Computed values

With r²SCAN ΔSCF on r²SCAN+rVV10 geometries, we obtain for a surface N atom (bonded to 2 H and Al, and to Al of the adsorbate; donating 2 H bonds to N; level with the adsorbate-free surface's top heavy atom; one of 2 alike) beside the adsorbed product of the step N-AlMe(OiPr)* + N2H4 → N-Al(OiPr)(NHNH2)* + CH4 (earlier: AlMe2(OiPr) monomer binds at N-H and loses Me as CH4) on NH2/H-terminated AlN(10-10) (one NH2 on each top-layer Al, one H on each top-layer N) (adsorbed at a surface density of 1.08 × 10¹⁴ per cm²) (remark: its lab check passed, but had no case like this; the product may have lower forms) a N 1s core ionization energy (relative to the vacuum level of the surface with no adsorbate, calibrated using one experimental peak) of 402.27 eV, a binding energy offset of the nitrogen 1s photoemission peak from the substrate's own peak of 1.40 eV, a N 1s XPS shift due to initial-state effects, measured from the substrate's own peak of 0.45 eV and a N 1s XPS shift due to final-state effects, measured from the substrate's own peak of 0.95 eV. Calculations on an N atom (in C7H12HfNO; bonded to 2 C and Hf) of the adsorbed product of the step O-Hf(C5H5)(NMe2)2* + H2O → O-Hf(C5H5)(NMe2)(OH)* + HNMe2 (earlier: HfCp(NMe2)3 binds at O-H and loses NMe2 as HNMe2) on amorphous HfO2 surface at a coverage of 6.7 OH per nm² (adsorbed at a surface density of 0.84 × 10¹⁴ per cm²) with PBEsol ΔSCF on r²SCAN+rVV10 geometries (remark: its lab check passed, but had no case like this; one small patch, and a learned potential made the glass; the product may have lower forms) yield a N 1s core ionization energy (relative to the vacuum level of the surface with no adsorbate, calibrated using one experimental peak) of 402.18 eV. With PBEsol ΔSCF on r²SCAN+rVV10 geometries, we obtain for an N atom (bonded to 2 C and Si, and to Si of the surface) of intact adsorbed SiMe3(NMe2) on unpassivated Si(111) surface in the 2×2 adatom–rest-atom structure (adsorbed at a surface density of 0.65 × 10¹⁴ per cm²) (remark: its lab check passed, but had no case like this; the real surface's full reconstruction is left out) a N 1s core ionization energy (relative to the vacuum level of the surface with no adsorbate, calibrated using one experimental peak) of 405.49 eV. With PBEsol ΔSCF on r²SCAN geometries, we obtain for an N atom (bonded to 4 Ti at 2.08 to 2.17 Å and 1 Al at 2.09 Å; bonded to the added Al; in the electrode's outer plane) at Al on Ti's site (0.3 Å outside the electrode's outer plane) in a stack of TiN(001)/a-Ta2O5/TiN(001) stack with 5.2 extra O atoms per nm² (remark: atoms' shifts narrowly missed their lab check; one small model of the interface) a N 1s BE (vs. E_F, calibrated to one measured line) of 396.49 eV, a N 1s BE shift vs. the mean BE inside the defect-free electrode of -0.99 eV, a ΔE_init(N 1s) relative to the mean binding energy inside the electrode of the defect-free cell of -0.93 eV and a N 1s BE shift due to core-hole screening, relative to the mean line inside the electrode with the defect absent of -0.06 eV. With HSE06 ΔSCF on r²SCAN+rVV10 geometries, we obtain for an N atom (bonded to 2 C and Zr; one of 2 alike) of intact adsorbed Zr(NMe2)4 on clean monoclinic ZrO2(-111) surface (adsorbed at a surface density of 0.75 × 10¹⁴ per cm²) (remark: its lab check passed, but had no case like this; at best metastable, as a reacted form is lower) a N 1s core ionization energy (relative to the vacuum level of the surface with no adsorbate, calibrated using one experimental peak) of 402.29 eV. Calculations on a surface N atom (bonded to 5 Ti, and to Si of the adsorbate; 0.1 Å above the adsorbate-free surface's top heavy atom) beside intact adsorbed SiH3Cl on pristine TiN(100) (adsorbed at a surface density of 0.86 × 10¹⁴ per cm²) with r²SCAN ΔSCF on r²SCAN+rVV10 geometries (remark: its lab check passed, but had no case like this; at best metastable, as a reacted form is lower) yield a N 1s binding energy (referenced to the Fermi level, calibrated to one measured line) of 397.25 eV, a binding energy offset of the nitrogen 1s photoemission peak from the substrate's own peak of 0.03 eV, a N 1s XPS shift due to initial-state effects, measured from the substrate's own peak of -0.04 eV and a N 1s XPS shift due to final-state effects, measured from the substrate's own peak of 0.07 eV. Calculations on an N atom (in C12H33HfN4, which has no bond to the surface; bonded to 2 C and Hf; one of 3 alike) of reacted Hf(NEtMe)4 (turned into C12H33HfN4 (with H from the slab, with no bond to the surface)) on Ru(0001), with a full layer of H in fcc hollows (coverage 0.63 per nm²) with RPBE ΔSCF on r²SCAN+rVV10 geometries (remark: its lab check passed, but had no case like this; other products may be lower; the hole is probably overscreened in this small cell) yield a N 1s binding energy (referenced to the Fermi level, calibrated to one measured line) of 398.95 eV. Calculations on a surface N atom (bonded to 3 Si; 0.4 Å below the adsorbate-free surface's top heavy atom) beside reacted CF4 (split into CF2 (on N) and 2 × F (on Si)) on clean (0001) surface of β-Si3N4 (adsorbed at a surface density of 0.67 × 10¹⁴ per cm²) with HSE06 ΔSCF on r²SCAN+rVV10 geometries (remark: its lab check passed, but had no case like this; the surface is metastable, as it has a lower form; other products may be lower) yield a N 1s core ionization energy (relative to the vacuum level of the surface with no adsorbate, calibrated using one experimental peak) of 403.57 eV and a binding energy offset of the nitrogen 1s photoemission peak from the substrate's own peak of 0.91 eV. With PBEsol ΔSCF on r²SCAN+rVV10 geometries, we obtain for an N atom (in a molecule with no bond to the surface; bonded to 2 H and N) of intact adsorbed N2H4 on α-cristobalite SiO2(101) with OSiMe3 and OH coverages of 2.4 and 2.4 nm⁻² (adsorbed at a surface density of 0.61 × 10¹⁴ per cm²) (remark: its lab check passed, but had no case like this; one of several forms of this termination) a N 1s core ionization energy (relative to the vacuum level of the surface with no adsorbate, calibrated using one experimental peak) of 404.62 eV. With HSE06 ΔSCF on r²SCAN+rVV10 geometries, we obtain for an N atom (in C8H26HfN4; bonded to H, 2 C and Hf; donating an H bond to O; one of 2 alike) of reacted Hf(NMe2)4 (turned into C8H26HfN4 (with H2 from the slab, on O)) on amorphous Ta2O5 surface at a coverage of 4.7 OH per nm² (adsorbed at a surface density of 0.79 × 10¹⁴ per cm²) (remark: its lab check passed, but had no case like this; one small patch, and a learned potential made the glass; the surface is metastable, as it has a lower form; other products may be lower) a N 1s core ionization energy (relative to the vacuum level of the surface with no adsorbate, calibrated using one experimental peak) of 404.95 eV. Calculations on an N atom (in C2H6N; bonded to 2 C, and to 2 Cu of the surface) of reacted Sn(NMe2)4 (split into C6H18N3Sn (on Cu) and C2H6N (on Cu)) on bare Cu(100) (coverage 0.99 per nm²) with PBEsol ΔSCF on r²SCAN+rVV10 geometries (remark: its lab check passed, but had no case like this; other products may be lower) yield a N 1s binding energy (referenced to the Fermi level, calibrated to one measured line) of 397.90 eV. Calculations on an N atom (bonded to 2 C and Hf, and to Zn of the surface) of intact adsorbed HfCp(NMe2)3 on ZnO(0001) (wurtzite, hydroxylated, 5.6 bridging OH/nm²) (adsorbed at a surface density of 0.92 × 10¹⁴ per cm²) with HSE06 ΔSCF on r²SCAN+rVV10 geometries (remark: its lab check passed, but had no case like this; the slab has an unscreened polarization field; partly dissociated, with a bond stretched by over 18%; the slab's own field lowers the top's lines by roughly 0.2 eV against the substrate's; a bond of the surface opens) yield a N 1s core ionization energy (relative to the vacuum level of the surface with no adsorbate, calibrated using one experimental peak) of 400.96 eV. With r²SCAN ΔSCF on r²SCAN+rVV10 geometries, we obtain for an N atom (in C8H20N2Si; bonded to H, C and Si, and to Ir of the surface) of reacted SiH2(NHtBu)2 (split into C8H20N2Si (on Ir) and 2 × H (on Ir)) on bare Ir(111) (coverage 0.63 per nm²) (remark: its lab check passed, but had no case like this; other products may be lower) a N 1s binding energy (referenced to the Fermi level, calibrated to one measured line) of 398.37 eV. Calculations on an N atom (bonded to 3 F, and to Ti of the surface) of intact adsorbed NF3 on bare anatase TiO2(101) (coverage 0.86 per nm²) with PBEsol ΔSCF on r²SCAN+rVV10 geometries (remark: its lab check passed, but had no case like this; at best metastable, as a reacted form is lower; less sure, as electrons probably drifted into a level that the hole pulls down) yield a N 1s core ionization energy (relative to the vacuum level of the surface with no adsorbate, calibrated using one experimental peak) of 413.03 eV. Calculations on an N atom (in H3N2; bonded to H and N, and to Ga of the surface) of the adsorbed product of the step N2H4 → NHNH2* + H* (N2H4 dissociates at a bond to H) on pristine GaN(10-10) (adsorbed at a surface density of 1.01 × 10¹⁴ per cm²) with r²SCAN ΔSCF on r²SCAN+rVV10 geometries (remark: its lab check passed, but had no case like this; the product may have lower forms) yield a N 1s core ionization energy (relative to the vacuum level of the surface with no adsorbate, calibrated using one experimental peak) of 403.71 eV, a binding energy offset of the nitrogen 1s photoemission peak from the substrate's own peak of 1.92 eV, a N 1s XPS shift due to initial-state effects, measured from the substrate's own peak of 0.53 eV and a N 1s XPS shift due to final-state effects, measured from the substrate's own peak of 1.39 eV. Calculations on an N atom (bonded to 2 C and Hf, and to W of the surface; one of 3 alike) of intact adsorbed Hf(NEtMe)4 on pristine tungsten (110) substrate (adsorbed at a surface density of 0.67 × 10¹⁴ per cm²) with r²SCAN ΔSCF on r²SCAN+rVV10 geometries (remark: its lab check passed, but had no case like this) yield a N 1s binding energy (referenced to the Fermi level, calibrated to one measured line) of 398.63 eV.